Computed values

1. WMn2B4 [Immm]: DFT (PBEsol) volumetric mass density 9.59 g/cm³, ΔE vs. competing phases 15 meV/atom, density of states at the Fermi energy 0.32 per eV per atom
2. Hg2SnSe4 [I-4]: r2SCAN+rVV10 volumetric mass density 7.05 g/cm³, ΔE vs. competing phases 12 meV/atom, atomization energy per atom 2.57 eV atom⁻¹; vs lab value: density 7.03 g/cm³ (thiogallate (defect chalcopyrite), directly measured density)
3. B2 ZrRu: r2SCAN meta-GGA volumetric mass density 9.22 g/cm³, ΔE vs. competing phases -218 meV/atom, atomization energy per atom 6.71 eV atom⁻¹, density of states at the Fermi energy 0.23 per eV per atom
4. VCrSnSb [P3m1]: r2SCAN meta-GGA volumetric mass density 6.68 g/cm³, ΔE vs. competing phases 172 meV/atom, atomization energy per atom 3.46 eV atom⁻¹, density of states at the Fermi energy 0.61 per eV per atom
5. Sr4Bi2O9 [P2_1/c]: r2SCAN meta-GGA volumetric mass density 6.54 g/cm³, ΔE vs. competing phases -10 meV/atom, atomization energy per atom 4.69 eV atom⁻¹
6. Cu4Ir8Te15 [P3m1]: r2SCAN+rVV10 volumetric mass density 9.96 g/cm³, ΔE vs. competing phases 170 meV/atom, atomization energy per atom 4.37 eV atom⁻¹, density of states at the Fermi energy 0.39 per eV per atom
7. Ba8Ni3Ta4O24 [R-3m]: r2SCAN+U volumetric mass density 7.11 g/cm³, ΔE vs. competing phases 25 meV/atom
8. Mn2InN [Cmcm]: r2SCAN meta-GGA volumetric mass density 6.69 g/cm³, atomization energy per atom 3.72 eV atom⁻¹, density of states at the Fermi energy 0.368 per eV per atom
9. NaWN2 [P6_3/mmc]: r2SCAN meta-GGA volumetric mass density 8.87 g/cm³, ΔE vs. competing phases 51 meV/atom, atomization energy per atom 5.19 eV atom⁻¹, density of states at the Fermi energy 0.35 per eV per atom
10. CaHfO3 [R-3]: r2SCAN meta-GGA volumetric mass density 6.56 g/cm³, ΔE vs. competing phases 31 meV/atom, atomization energy per atom 7.02 eV atom⁻¹
11. YMoB4 [Pbam]: r2SCAN+rVV10 volumetric mass density 5.99 g/cm³, ΔE vs. competing phases -42 meV/atom, atomization energy per atom 6.61 eV atom⁻¹
12. Ca2VN3 [C2/c]: r2SCAN meta-GGA volumetric mass density 3.43 g/cm³, ΔE vs. competing phases -144 meV/atom, atomization energy per atom 5.28 eV atom⁻¹
13. CrV5F24 [P2]: r2SCAN+rVV10 volumetric mass density 3.60 g/cm³, ΔE vs. competing phases 13 meV/atom, atomization energy per atom 4.74 eV atom⁻¹
14. Hf7Ni8Sn4Sb4 [I-4m2]: r2SCAN+rVV10 volumetric mass density 10.18 g/cm³, ΔE vs. competing phases 9 meV/atom, atomization energy per atom 5.51 eV atom⁻¹
15. NiCoCrNbO6 [R-3]: r2SCAN+rVV10 volumetric mass density 5.81 g/cm³, ΔE vs. competing phases 41 meV/atom, atomization energy per atom 5.88 eV atom⁻¹
16. BaBe3B [P6_3/mmc]: r2SCAN meta-GGA volumetric mass density 3.57 g/cm³, ΔE vs. competing phases 259 meV/atom, atomization energy per atom 3.78 eV atom⁻¹, density of states at the Fermi energy 0.38 per eV per atom